Relaxed structures from a DFT study of Pt on Al's site in InAl3As4 (P-43m)

They can include metastable forms and reference structures, such as a clean host or a free molecule. Learned potentials proposed many of the starting structures, and made any amorphous part.

A periodic cell (Al35As48In12Pt, charge -2, atomic moments summing to 0.6 μB), relaxed in r2SCAN:
96
Lattice="5.7807 11.5614 5.7807 5.7807 5.7807 -11.5614 -5.7807 11.5614 -5.7807" pbc="T T T"
Al 0.003 14.473 -14.451
Al 2.878 23.043 -14.41
As 4.255 13.07 -13.07
As 1.493 15.874 -13.07
As 4.277 18.836 -13.063
In 0.012 11.565 -11.573
Al 2.873 14.458 -11.581
In -0.065 17.407 -11.608
In 5.774 23.127 -11.555
In 5.71 11.491 -11.531
Al -2.892 14.447 -11.549
Al 2.91 20.235 -11.537
As 4.245 9.959 -10.072
As 1.526 13.059 -10.063
As -1.499 15.829 -10.057
As 4.287 15.809 -10.059
As 1.514 18.822 -10.054
As 7.283 13.001 -10.048
As 7.294 18.824 -10.044
As 4.298 21.61 -10.036
Pt 5.783 8.653 -8.676
Al 2.908 11.483 -8.723
Al 0.013 14.433 -8.704
Al 5.785 14.398 -8.672
Al 2.888 17.309 -8.678
Al 0.004 20.21 -8.681
Al 5.783 20.223 -8.672
Al 2.899 23.116 -8.671
Al 8.666 23.117 -8.671
Al 2.91 5.814 -8.621
As 4.224 7.367 -7.276
As 7.329 9.941 -7.282
As 1.504 10.036 -7.278
As -1.477 13.05 -7.337
As 4.279 13.004 -7.302
As 1.517 15.8 -7.286
As 7.282 15.808 -7.284
As 4.274 18.824 -7.299
As 10.046 18.83 -7.289
As 1.506 21.607 -7.287
As 7.267 21.607 -7.312
As 4.272 24.638 -7.289
In 0.008 5.774 -5.771
In -0.006 11.547 -5.794
In 5.844 11.477 -5.83
Al -2.856 14.411 -5.81
Al 2.907 14.395 -5.792
Al 8.691 14.454 -5.758
In 0.011 17.322 -5.785
In 5.787 17.327 -5.775
Al 2.898 20.212 -5.789
Al 8.656 20.245 -5.798
Al 2.861 8.626 -5.749
In -5.722 11.631 -5.734
As -1.503 10.046 -4.278
As 4.283 10.04 -4.284
As 1.511 13.039 -4.267
As -4.216 13.15 -4.282
As 7.289 13.055 -4.275
As -1.487 15.82 -4.288
As 4.279 15.803 -4.283
As 10.068 15.873 -4.271
As 1.516 18.832 -4.274
As 7.29 18.833 -4.281
As 4.29 21.599 -4.297
As 1.483 7.264 -4.222
Al 2.877 5.739 -2.88
Al -0.025 8.651 -2.879
Al 2.895 11.519 -2.89
Al -2.908 11.593 -2.935
Al 0 14.431 -2.889
Al 5.789 14.427 -2.884
Al 2.894 17.31 -2.893
Al 0.012 20.217 -2.878
Al 5.794 20.215 -2.892
Al 2.903 23.092 -2.899
As 1.497 4.255 -1.489
As 4.274 7.263 -1.515
As 1.504 10.021 -1.493
As 4.261 13.051 -1.51
As 1.5 15.825 -1.494
As 7.28 15.822 -1.502
As -1.514 18.843 -1.513
As 4.273 18.828 -1.515
As 1.503 21.614 -1.504
Al 2.878 8.616 0.013
In 0 11.548 -0.004
In 5.776 11.545 0
Al 2.889 14.434 0.01
Al 2.897 20.226 -0.007
As 4.277 10.021 1.499
As 7.287 13.043 1.51
As 4.273 15.825 1.507
As 1.508 18.853 1.505
Al 2.902 11.527 2.898
Al 5.78 14.433 2.901

A periodic cell (Al35As48In12Pt, atomic moments summing to 0.6 μB), relaxed in r2SCAN:
96
Lattice="5.7807 11.5614 5.7807 5.7807 5.7807 -11.5614 -5.7807 11.5614 -5.7807" pbc="T T T"
As 1.557 18.975 -15.773
Al 2.887 11.576 -14.451
Al -0.002 14.499 -14.447
Al 2.903 17.383 -14.418
As 1.497 15.878 -13.053
As 4.273 24.637 -13.067
As 4.271 13.066 -13.05
As 1.634 21.488 -13.042
In -0.014 11.606 -11.571
Al 2.887 14.468 -11.56
In -0.034 17.439 -11.613
In 5.791 5.896 -11.494
In 5.745 11.52 -11.518
Al 2.981 20.198 -11.492
As 4.165 9.97 -10.104
As 1.504 13.085 -10.051
As 4.295 15.834 -10.061
As -1.505 15.88 -10.083
As 7.29 13.024 -10.039
As 1.513 18.842 -10.045
As 4.31 21.648 -10.03
As 7.29 24.666 -10.04
Al 2.878 5.827 -8.691
Pt 5.786 8.81 -8.685
Al 2.863 11.526 -8.683
Al 5.788 14.43 -8.674
Al -0.005 14.483 -8.688
Al 2.896 17.325 -8.677
Al 0.01 20.239 -8.674
Al 5.781 20.239 -8.67
Al 2.89 23.134 -8.67
As 4.246 7.403 -7.335
As 1.467 10.065 -7.284
As 4.282 13.027 -7.312
As -1.511 13.086 -7.305
As 1.519 15.829 -7.286
As 7.277 15.835 -7.286
As 4.257 18.86 -7.302
As 10.042 18.862 -7.292
As 1.5 21.637 -7.284
As 7.245 21.652 -7.314
As 4.259 24.67 -7.3
In 5.811 11.486 -5.855
Al 2.882 2.92 -5.784
Al -2.896 8.702 -5.769
Al 2.852 8.695 -5.77
In -0.014 11.588 -5.78
Al 2.905 14.424 -5.793
Al -2.852 14.498 -5.793
Al 8.673 14.463 -5.78
In 5.751 17.342 -5.799
In 0.038 17.374 -5.792
Al 2.89 20.249 -5.784
Al 8.581 20.228 -5.838
As 1.494 7.287 -4.263
As -1.511 10.084 -4.266
As 4.288 10.057 -4.29
As 7.281 13.042 -4.311
As 1.521 13.063 -4.274
As 4.267 15.829 -4.285
As -1.447 15.853 -4.289
As 10.056 15.878 -4.282
As 1.518 18.876 -4.258
As 7.243 18.854 -4.293
As 4.269 21.645 -4.289
Al -0.004 2.903 -2.883
Al 2.888 5.784 -2.885
Al -0.007 8.676 -2.878
Al 2.903 11.547 -2.894
Al 5.781 14.443 -2.912
Al 0.03 14.456 -2.884
Al -2.858 17.295 -2.892
Al 2.891 17.34 -2.889
Al 5.754 20.241 -2.898
Al 0.005 20.259 -2.868
Al 2.88 23.134 -2.893
As 1.496 4.293 -1.495
As 4.28 7.293 -1.512
As 1.527 10.037 -1.499
As -1.452 13.068 -1.485
As 4.27 13.076 -1.515
As 1.512 15.852 -1.49
As 7.281 15.857 -1.526
As 4.254 18.866 -1.504
As 1.49 21.676 -1.463
Al 2.893 8.643 0.015
In 0.044 11.553 0.012
In 5.774 11.577 0.004
Al 2.897 14.457 0.009
In 0.014 17.377 0.009
In 5.771 17.354 -0.009
As 4.278 10.053 1.505
As 1.523 13.075 1.523
As 7.283 13.088 1.505
As 4.276 15.852 1.507
Al 2.896 11.549 2.898

A periodic cell (Al35As48In12Pt, charge +2, atomic moments summing to 0.6 μB), relaxed in r2SCAN:
96
Lattice="5.7807 11.5614 5.7807 5.7807 5.7807 -11.5614 -5.7807 11.5614 -5.7807" pbc="T T T"
As 1.545 18.901 -15.782
Al -0.006 14.46 -14.446
Al 2.927 17.337 -14.394
As 1.497 15.841 -13.054
As 4.273 24.63 -13.056
As 4.274 13.05 -13.049
In -0.024 11.587 -11.561
In 0.009 17.394 -11.586
In 5.755 5.835 -11.529
In 5.802 11.556 -11.534
Al 2.898 14.461 -11.549
Al 2.947 20.193 -11.534
As 1.497 13.078 -10.055
As 4.293 15.845 -10.063
As -1.517 15.866 -10.08
As 1.508 18.855 -10.053
As 4.291 21.632 -10.056
As 4.242 9.988 -10.005
As 7.292 24.646 -10.034
Pt 5.784 8.675 -8.671
Al -2.908 11.579 -8.67
Al 0 14.49 -8.672
Al 5.788 14.461 -8.673
Al 2.903 17.34 -8.676
Al 8.669 17.342 -8.668
Al 0.011 20.243 -8.666
Al 5.782 20.235 -8.667
Al 2.891 23.115 -8.671
Al 8.665 23.117 -8.662
Al 2.853 11.586 -8.633
As 4.242 7.342 -7.336
As 7.329 9.982 -7.325
As 1.471 10.069 -7.292
As -1.516 13.08 -7.288
As 4.281 13.072 -7.297
As 1.515 15.848 -7.287
As 7.279 15.848 -7.282
As 4.255 18.872 -7.297
As 10.052 18.868 -7.286
As 1.502 21.627 -7.281
As 7.266 21.638 -7.274
As 4.255 24.65 -7.297
Al -2.902 8.685 -5.762
Al 2.855 8.739 -5.768
In 5.767 11.544 -5.817
In -0.005 11.598 -5.767
Al -2.854 14.522 -5.794
Al 2.895 14.459 -5.78
Al 8.66 14.456 -5.791
In 5.749 17.349 -5.806
In 0.031 17.38 -5.788
Al 2.884 20.25 -5.774
Al 8.614 20.202 -5.8
As 1.503 7.28 -4.294
As -1.501 10.069 -4.276
As 4.293 10.059 -4.281
As 7.292 13.046 -4.295
As 1.53 13.071 -4.276
As -1.458 15.846 -4.278
As 4.273 15.846 -4.282
As 10.055 15.844 -4.279
As 1.515 18.87 -4.253
As 7.241 18.862 -4.277
As 4.26 21.644 -4.275
Al -0.004 2.906 -2.896
Al 2.897 5.804 -2.893
Al 0.012 8.679 -2.881
Al 2.902 11.565 -2.888
Al 5.772 14.449 -2.914
Al 0.039 14.458 -2.886
Al 2.888 17.342 -2.885
Al 8.626 17.341 -2.945
Al -2.849 17.352 -2.934
Al 5.739 20.247 -2.889
Al -0.006 20.253 -2.881
As 1.495 4.29 -1.502
As 4.281 7.295 -1.511
As 1.523 10.051 -1.504
As -1.464 13.074 -1.504
As 4.276 13.079 -1.511
As 1.515 15.847 -1.494
As 7.273 15.848 -1.512
As 4.248 18.866 -1.502
As 1.495 21.654 -1.468
Al 2.907 8.675 -0.001
In 0.038 11.562 0.013
In 5.778 11.573 -0.003
Al 2.896 14.457 0.002
Al 8.658 14.463 -0.007
In 0.017 17.357 0.007
In 5.751 17.351 -0.009
As 1.513 7.288 1.514
As 4.277 10.067 1.511
As 1.521 13.082 1.519
As 7.276 13.083 1.508
As 4.269 15.845 1.509

A periodic cell (Al17As24In6Pt, charge +2, net moment 1 μB), relaxed in HSE06:
48
Lattice="-5.7807 -5.7807 5.7807 -5.7807 5.7807 5.7807 -5.7807 0 -11.5614" pbc="T T T"
As -7.373 1.589 -7.34
In -5.718 0.07 -5.858
Al -8.61 -2.823 -5.812
In -11.625 -5.707 -5.708
In -11.571 -0.054 -5.733
Al -8.736 2.957 -5.747
As -7.23 -1.457 -4.33
As -10.082 1.498 -4.282
As -9.979 -4.185 -4.207
As -13.135 -1.583 -4.171
Al -8.616 0.035 -2.976
Pt -11.567 -2.914 -2.885
Al -2.891 -0.014 -2.892
Al -11.565 2.903 -2.891
Al -5.773 2.884 -2.892
Al -14.509 0.034 -2.805
As -9.989 -1.59 -1.608
As -7.217 -4.273 -1.517
As -4.266 -1.519 -1.512
As -13.047 1.502 -1.497
As -7.293 1.504 -1.522
As -10.038 4.277 -1.526
In -11.554 -0.055 -0.055
Al -8.606 -2.961 0.008
In -5.799 -0.025 -0.029
Al -8.664 2.885 -0.007
As -10.043 -4.265 1.503
As -13.055 -1.499 1.493
As -7.293 -1.511 1.498
As -1.525 -1.499 1.525
As -10.039 1.458 1.46
As -4.348 1.506 1.516
As -7.292 4.264 1.512
Al -2.956 -0.005 2.839
Al -11.522 2.89 2.841
Al -5.792 -2.898 2.889
Al -14.388 -0.006 2.943
Al -8.673 -0.02 2.889
Al -5.825 2.889 2.939
As -7.304 -4.262 4.278
As -10.05 -1.514 4.28
As -4.291 -1.501 4.289
As -7.307 1.458 4.321
As -4.337 4.323 4.331
Al -8.736 -2.957 5.777
In -11.542 -0.025 5.803
Al -8.68 2.884 5.791
As -10.054 1.502 7.301

A periodic cell (Al17As24In6Pt, charge -1), relaxed in HSE06:
48
Lattice="-5.7807 -5.7807 5.7807 -5.7807 5.7807 5.7807 -5.7807 0 -11.5614" pbc="T T T"
As -7.259 -1.445 -10.019
Al -8.633 0.112 -8.635
As -9.976 -1.483 -7.288
As -7.343 1.691 -7.214
As -10.091 4.276 -7.24
Al -8.547 -2.908 -5.859
In -5.811 0.096 -5.821
In -11.512 -5.683 -5.722
In -11.585 -0.131 -5.729
Al -8.776 2.876 -5.68
As -9.98 -4.089 -4.325
As -7.236 -1.503 -4.299
As -10.105 1.412 -4.21
Pt -11.555 -2.903 -2.881
Al -14.409 -0.123 -2.908
Al -8.699 -0.123 -2.852
Al -2.882 -0.025 -2.879
Al -11.553 2.884 -2.88
Al -5.836 2.881 -2.913
As -13 1.412 -1.551
As -7.252 -4.267 -1.467
As -4.259 -1.526 -1.478
As -7.328 1.474 -1.519
As -10.064 4.335 -1.521
As -9.984 -1.707 -1.431
In -11.516 -0.13 -0.034
In -5.796 -0.008 -0.001
Al -8.696 2.9 -0.022
Al -8.586 -2.916 0.115
As -10.052 -4.291 1.543
As -13.127 -1.481 1.528
As -10.062 1.479 1.48
As -4.296 1.512 1.49
As -7.286 4.256 1.501
As -7.224 -1.503 1.582
Al -5.711 -2.898 2.932
Al -8.664 0.016 2.902
Al -14.472 0.112 2.875
Al -11.54 2.881 2.889
Al -5.789 2.88 2.915
As -10.102 -1.507 4.221
As -7.273 -4.289 4.26
As -7.266 1.477 4.325
Al -8.741 -2.918 5.691
In -11.529 -0.009 5.8
Al -8.631 2.9 5.827
As -7.343 -1.705 7.232
As -10 1.473 7.322

A periodic cell (Al17As24In6Pt, charge -2, net moment 1 μB), relaxed in HSE06:
48
Lattice="-5.7807 -5.7807 5.7807 -5.7807 5.7807 5.7807 -5.7807 0 -11.5614" pbc="T T T"
As -7.271 -1.464 -10.031
Al -8.652 0.054 -8.61
As -10.021 -1.516 -7.266
As -7.319 1.592 -7.259
Al -8.615 -2.947 -5.801
In -5.843 0.047 -5.811
In -11.493 -5.734 -5.74
In -11.597 -0.087 -5.735
Al -8.721 2.833 -5.747
As -10.016 -4.188 -4.29
As -7.274 -1.52 -4.269
As -10.089 1.447 -4.231
Pt -11.561 -2.905 -2.888
Al -5.785 -2.895 -2.877
Al -2.889 -0.004 -2.883
Al -11.56 2.875 -2.884
Al -5.805 2.887 -2.925
Al -8.699 -0.074 -2.837
As -7.286 -4.274 -1.481
As -10.015 -1.616 -1.473
As -4.272 -1.509 -1.485
As -13.028 1.447 -1.537
As -7.3 1.509 -1.514
As -10.066 4.315 -1.518
In -11.516 -0.088 -0.038
In -5.796 0.006 0.009
Al -8.695 2.906 -0.014
Al -8.641 -2.869 0.054
As -10.055 -4.294 1.509
As -13.096 -1.514 1.496
As -10.073 1.508 1.499
As -4.273 1.506 1.496
As -7.285 4.273 1.499
As -7.253 -1.499 1.567
Al -14.466 0.053 2.842
Al -5.755 -2.893 2.937
Al -8.671 0.032 2.898
Al -5.774 2.887 2.892
As -10.086 -1.503 4.229
As -7.284 -4.293 4.286
As -7.267 1.508 4.296
As -4.282 4.259 4.283
Al -8.697 -2.87 5.744
In -11.542 0.006 5.782
Al -8.644 2.905 5.811
As -7.321 -1.611 7.264
As -10.04 1.508 7.308
Al -8.639 -0.073 8.63

A periodic cell (Al17As24In6Pt, charge -3), relaxed in HSE06:
48
Lattice="-5.7807 -5.7807 5.7807 -5.7807 5.7807 5.7807 -5.7807 0 -11.5614" pbc="T T T"
As -7.272 -1.487 -10.053
Al -8.656 -0.007 -8.592
As -10.058 -1.55 -7.252
As -7.269 1.518 -7.334
Al -8.673 -2.984 -5.751
In -5.868 -0.002 -5.819
Al -8.652 2.792 -5.828
As -10.047 -4.271 -4.251
As -13.06 -1.542 -4.257
As -10.059 1.478 -4.268
As -7.302 -1.538 -4.249
Pt -11.555 -2.913 -2.918
Al -5.801 -2.896 -2.874
Al -2.885 0.013 -2.897
Al -11.554 2.861 -2.899
Al -8.691 -0.028 -2.835
As -7.31 -4.29 -1.508
As -10.05 -1.555 -1.549
As -4.273 -1.499 -1.502
As -13.043 1.478 -1.527
As -7.262 1.537 -1.517
As -10.056 4.292 -1.522
In -11.497 -0.057 -0.061
Al -8.689 -2.832 -0.023
In -17.239 -0.004 0.018
In -5.786 0.013 0.009
Al -8.683 2.904 -0.015
As -10.049 -4.303 1.463
As -13.048 -1.55 1.451
As -7.275 -1.501 1.538
As -10.073 1.528 1.509
As -4.24 1.49 1.495
As -7.275 4.284 1.488
Al -11.542 -2.892 2.836
Al -14.449 -0.013 2.797
Al -5.789 -2.893 2.931
Al -8.666 0.041 2.886
Al -5.75 2.886 2.86
As -10.055 -1.505 4.234
As -4.243 4.24 4.233
As -7.281 -4.304 4.304
As -7.257 1.532 4.259
Al -8.638 -2.835 5.792
In -5.821 -0.052 5.819
In -11.545 0.014 5.756
Al -8.646 2.905 5.786
As -10.069 1.535 7.285
Al -8.636 -0.024 8.602

A periodic cell (Al17As24In6Pt, net moment 1 μB), relaxed in HSE06:
48
Lattice="-5.7807 -5.7807 5.7807 -5.7807 5.7807 5.7807 -5.7807 0 -11.5614" pbc="T T T"
As -7.275 -1.459 -10.017
As -10.026 -1.501 -7.271
As -7.407 1.645 -7.246
As -10.113 4.302 -7.223
In -5.772 0.105 -5.851
Al -8.55 -2.87 -5.844
In -11.552 -5.679 -5.697
In -11.58 -0.112 -5.707
Al -8.777 2.912 -5.692
As -9.919 -4.145 -4.295
As -7.211 -1.475 -4.32
As -13.109 -1.652 -4.217
As -10.098 1.447 -4.229
Pt -11.552 -3.018 -2.883
Al -14.452 -0.058 -2.853
Al -8.658 -0.062 -2.907
Al -2.881 -0.016 -2.879
Al -11.556 2.893 -2.88
Al -5.798 2.88 -2.892
As -7.221 -4.272 -1.486
As -10 -1.657 -1.536
As -4.258 -1.523 -1.489
As -13.01 1.449 -1.527
As -7.307 1.478 -1.517
As -10.052 4.317 -1.523
In -11.523 -0.109 -0.054
Al -8.609 -2.933 0.04
In -5.793 -0.018 -0.005
Al -8.677 2.897 -0.018
As -10.043 -4.277 1.526
As -13.081 -1.498 1.513
As -7.265 -1.515 1.534
As -10.045 1.464 1.465
As -4.323 1.507 1.51
As -7.284 4.258 1.513
Al -5.753 -2.899 2.914
Al -8.664 -0.004 2.902
Al -14.411 0.053 2.902
Al -2.913 0.054 2.904
Al -11.522 2.883 2.867
Al -5.805 2.88 2.938
As -7.286 -4.275 4.281
As -10.061 -1.519 4.268
As -7.281 1.46 4.34
Al -8.717 -2.93 5.768
In -11.53 -0.018 5.804
Al -8.648 2.896 5.823
As -10.023 1.482 7.319

A periodic cell (Al17As24In6Pt, charge +3), relaxed in HSE06:
48
Lattice="-5.7807 -5.7807 5.7807 -5.7807 5.7807 5.7807 -5.7807 0 -11.5614" pbc="T T T"
As -7.334 1.579 -7.333
Al -8.645 -2.794 -5.801
In -11.559 -0.002 -5.762
In -5.709 0.046 -5.809
Al -8.717 2.982 -5.739
As -7.266 -1.456 -4.299
As -10.08 1.519 -4.284
As -10.044 -4.186 -4.191
As -13.105 -1.57 -4.184
Al -8.632 0.062 -2.965
Pt -11.575 -2.879 -2.865
Al -2.898 -0.011 -2.884
Al -11.573 2.909 -2.881
Al -5.787 2.897 -2.866
Al -14.504 0.053 -2.797
As -10.027 -1.571 -1.576
As -7.241 -4.255 -1.505
As -15.877 -1.457 -1.459
As -4.274 -1.511 -1.506
As -13.07 1.526 -1.476
As -7.301 1.511 -1.498
As -10.054 4.27 -1.504
Al -8.622 -2.964 0.043
In -11.585 -0.003 -0.005
In -5.797 -0.023 -0.023
In -0.089 0.047 0.042
Al -8.668 2.892 0.014
As -10.061 -4.257 1.533
As -13.066 -1.479 1.52
As -7.301 -1.496 1.503
As -1.527 -1.505 1.525
As -10.039 1.477 1.486
As -4.34 1.527 1.522
As -7.299 4.273 1.522
Al -2.947 -0.004 2.821
Al -5.792 -2.888 2.881
Al -8.678 -0.011 2.898
Al -11.538 2.898 2.855
Al -5.825 2.901 2.942
Al -14.418 -0.004 2.981
As -7.302 -4.254 4.268
As -10.056 -1.496 4.289
As -4.301 -1.484 4.284
As -7.32 1.479 4.313
Al -8.735 -2.958 5.759
In -11.558 -0.022 5.814
Al -8.691 2.889 5.789
As -10.057 1.505 7.297

A periodic cell (Al17As24In6Pt, charge +1, net moment 2 μB), relaxed in HSE06:
48
Lattice="-5.7807 -5.7807 5.7807 -5.7807 5.7807 5.7807 -5.7807 0 -11.5614" pbc="T T T"
As -7.286 -1.483 -10.042
As -10.03 -1.477 -7.302
As -7.324 1.614 -7.263
Al -8.61 -2.845 -5.838
In -11.561 -0.049 -5.767
In -5.751 0.051 -5.811
Al -8.735 2.938 -5.721
As -10.027 -4.164 -4.293
As -7.257 -1.486 -4.305
As -10.084 1.474 -4.262
Pt -11.565 -2.89 -2.886
Al -14.452 -0.031 -2.86
Al -8.673 -0.031 -2.921
Al -2.891 -0.019 -2.891
Al -11.565 2.896 -2.891
Al -5.812 2.887 -2.892
As -7.252 -4.265 -1.495
As -10.024 -1.611 -1.49
As -4.267 -1.519 -1.501
As -13.044 1.478 -1.518
As -7.316 1.484 -1.519
As -10.058 4.294 -1.521
In -11.563 -0.047 -0.015
In -5.794 -0.015 -0.018
Al -8.679 2.89 -0.014
Al -8.617 -2.942 0.059
As -10.059 -4.274 1.53
As -13.097 -1.474 1.524
As -7.27 -1.505 1.523
As -10.051 1.481 1.48
As -4.313 1.514 1.495
As -7.292 4.263 1.501
Al -5.754 -2.893 2.889
Al -8.673 -0.006 2.889
Al -14.456 0.055 2.923
Al -2.889 0.054 2.857
Al -11.541 2.888 2.871
Al -5.806 2.886 2.91
As -7.286 -4.272 4.251
As -10.074 -1.508 4.255
As -7.295 1.478 4.303
As -4.308 4.292 4.304
Al -8.727 -2.942 5.724
In -5.809 -5.729 5.804
In -11.548 -0.015 5.793
Al -8.665 2.889 5.798
As -7.322 -1.611 7.276
As -10.03 1.483 7.299

A periodic cell (Al17As24In6Pt, charge +1), relaxed in HSE06:
48
Lattice="-5.7807 -5.7807 5.7807 -5.7807 5.7807 5.7807 -5.7807 0 -11.5614" pbc="T T T"
As -7.304 -1.48 -10.028
As -7.426 1.605 -7.35
As -10.063 -1.52 -7.255
In -5.742 0.115 -5.903
Al -8.575 -2.843 -5.799
Al -8.771 2.939 -5.758
In -11.6 -5.664 -5.665
In -11.577 -0.098 -5.694
As -7.197 -1.429 -4.346
As -10.086 1.483 -4.268
As -9.923 -4.176 -4.201
As -13.166 -1.589 -4.157
Al -8.611 0.018 -2.959
Pt -11.565 -2.938 -2.89
Al -2.891 0 -2.89
Al -11.565 2.9 -2.891
Al -5.776 2.886 -2.896
Al -14.517 0.02 -2.823
As -9.961 -1.599 -1.623
As -7.199 -4.291 -1.506
As -4.264 -1.521 -1.517
As -13.043 1.486 -1.51
As -7.301 1.514 -1.522
As -10.04 4.295 -1.536
In -11.547 -0.099 -0.093
Al -8.602 -2.947 -0.012
In -5.808 -0.023 -0.037
Al -8.684 2.893 -0.006
As -10.045 -4.26 1.486
As -13.061 -1.517 1.475
As -7.292 -1.507 1.495
As -10.06 1.443 1.45
As -4.363 1.489 1.507
As -7.296 4.264 1.516
Al -11.528 2.889 2.84
Al -5.792 -2.893 2.894
Al -14.369 -0.001 2.92
Al -8.673 -0.013 2.89
Al -2.973 0.001 2.864
Al -5.82 2.888 2.94
As -7.301 -4.256 4.298
As -10.052 -1.513 4.281
As -7.287 1.443 4.331
As -4.368 4.349 4.344
Al -8.741 -2.942 5.797
In -11.531 -0.024 5.812
Al -8.66 2.892 5.789
As -10.047 1.517 7.303

A periodic cell (Al17As24In6Pt, charge -1, net moment 2 μB), relaxed in HSE06:
48
Lattice="-5.7807 -5.7807 5.7807 -5.7807 5.7807 5.7807 -5.7807 0 -11.5614" pbc="T T T"
As -7.295 -1.475 -10.035
As -10.072 -1.526 -7.25
As -7.378 1.55 -7.301
In -5.804 0.062 -5.852
Al -8.621 -2.905 -5.786
Al -8.723 2.875 -5.773
In -11.537 -5.717 -5.713
In -11.602 -0.067 -5.711
As -9.962 -4.235 -4.257
As -7.249 -1.485 -4.299
As -10.082 1.486 -4.258
As -13.118 -1.552 -4.201
Pt -11.565 -2.966 -2.899
Al -8.652 -0.006 -2.898
Al -2.892 0.008 -2.89
Al -11.564 2.892 -2.892
As -10.012 -1.562 -1.582
As -7.261 -4.279 -1.51
As -4.274 -1.504 -1.503
As -13.043 1.488 -1.521
As -7.281 1.526 -1.521
As -10.05 4.301 -1.526
In -11.521 -0.069 -0.075
Al -8.654 -2.877 -0.023
In -5.8 0.001 -0.005
Al -8.682 2.903 -0.013
As -10.04 -4.276 1.477
As -13.051 -1.526 1.47
As -7.289 -1.505 1.52
As -10.066 1.492 1.476
As -4.304 1.5 1.511
As -7.288 4.278 1.505
Al -11.548 -2.892 2.859
Al -5.8 -2.89 2.921
Al -14.408 -0.001 2.857
Al -8.674 0.018 2.89
Al -2.934 0.003 2.927
Al -11.552 2.892 2.873
Al -5.795 2.89 2.909
As -7.306 -4.274 4.306
As -10.056 -1.508 4.261
As -7.283 1.492 4.305
As -4.315 4.294 4.299
Al -8.692 -2.876 5.808
In -11.544 0 5.783
Al -8.664 2.903 5.798
As -10.068 1.526 7.303
Al -8.695 -0.002 8.68

A periodic cell (Al17As24In6Pt, net moment 3 μB), relaxed in HSE06:
48
Lattice="-5.7807 -5.7807 5.7807 -5.7807 5.7807 5.7807 -5.7807 0 -11.5614" pbc="T T T"
Al -8.667 -0.008 -8.667
As -10.05 -1.513 -7.27
As -7.285 1.498 -7.278
As -10.046 4.269 -7.274
Al -8.663 -2.893 -5.767
In -11.555 -0.017 -5.763
In -5.766 -0.007 -5.78
Al -8.663 2.886 -5.769
In -11.557 5.776 -5.763
As -10.047 -4.277 -4.254
As -13.061 -1.522 -4.251
As -7.28 -1.51 -4.264
As -10.052 1.496 -4.27
As -13.059 4.267 -4.26
Pt -11.557 -2.905 -2.875
Al -14.444 -0.001 -2.869
Al -8.662 0.001 -2.891
Al -2.882 -0.011 -2.881
Al -11.555 2.876 -2.879
Al -5.77 2.883 -2.887
As -7.271 -4.285 -1.492
As -10.042 -1.524 -1.509
As -4.266 -1.519 -1.495
As -13.059 1.499 -1.489
As -7.275 1.5 -1.498
As -10.046 4.265 -1.5
Al -8.662 -2.907 0.01
In -11.55 -0.016 -0.002
In -5.777 -0.015 0.007
Al -8.663 2.881 0.008
As -10.046 -4.287 1.515
As -13.055 -1.51 1.51
As -7.281 -1.517 1.519
As -10.046 1.495 1.514
As -4.274 1.496 1.514
As -7.277 4.264 1.515
Al -5.775 -2.899 2.907
Al -14.44 -0.006 2.907
Al -8.662 -0.007 2.901
Al -11.554 2.881 2.897
Al -5.773 2.882 2.904
As -7.28 -4.286 4.287
As -10.042 -1.52 4.281
As -7.28 1.496 4.288
Al -8.662 -2.907 5.794
In -11.545 -0.016 5.79
Al -8.663 2.881 5.796
As -10.051 1.499 7.3

A periodic cell (Al17As24In6Pt, net moment 1 μB), relaxed in HSE06 with forces of up to 0.17 eV/Å left:
48
Lattice="-5.7807 -5.7807 5.7807 -5.7807 5.7807 5.7807 -5.7807 0 -11.5614" pbc="T T T"
As -7.281 -1.46 -10.017
As -10.022 -1.51 -7.262
As -7.399 1.645 -7.275
As -10.124 4.298 -7.217
In -5.765 0.113 -5.866
Al -8.551 -2.882 -5.831
In -11.558 -5.681 -5.695
In -11.575 -0.127 -5.695
Al -8.77 2.909 -5.704
As -9.941 -4.155 -4.293
As -7.204 -1.466 -4.328
As -10.097 1.446 -4.233
Pt -11.561 -2.963 -2.878
Al -8.645 -0.052 -2.906
Al -2.882 -0.016 -2.88
Al -11.557 2.893 -2.88
Al -5.794 2.878 -2.903
Al -14.464 -0.059 -2.843
As -7.217 -4.275 -1.488
As -9.974 -1.634 -1.521
As -4.256 -1.525 -1.489
As -13.008 1.443 -1.524
As -7.302 1.487 -1.518
As -10.046 4.32 -1.528
In -11.509 -0.103 -0.051
Al -8.596 -2.925 0.04
In -5.802 -0.025 -0.013
Al -8.676 2.899 -0.015
As -10.038 -4.278 1.513
As -13.075 -1.497 1.501
As -7.257 -1.514 1.54
As -10.04 1.465 1.472
As -4.335 1.493 1.507
As -7.284 4.26 1.513
Al -5.757 -2.902 2.922
Al -8.66 -0.007 2.907
Al -2.922 0.046 2.901
Al -14.409 0.056 2.889
Al -11.519 2.887 2.863
Al -5.807 2.874 2.939
As -7.292 -4.276 4.289
As -10.069 -1.518 4.264
As -7.274 1.448 4.349
Al -8.736 -2.938 5.764
In -11.529 -0.018 5.805
Al -8.645 2.89 5.821
As -7.352 -1.659 7.344
As -10.024 1.483 7.322
